## Si(111), with one H on each top Si atom, etch step (*Si)SiHF2 + HCl(g) → *SiH + SiHClF2(g) (HCl breaking the last Si-Si back bond), 1.15 nm² cell
transition-state theory on RPBE//r2SCAN+rVV10 results
remark: r2SCAN+rVV10 missed its lab check on barriers
log base 10 of the number of barrier crossings per second per open site from the gas at 25 °C and 1 Torr: -25.7
log base 10 of the number of barrier crossings per second per open site from the gas at 250 °C and 1 Torr: -13.8
log base 10 of the number of barrier crossings per second per open site from the gas at 600 °C and 1 Torr: -7.3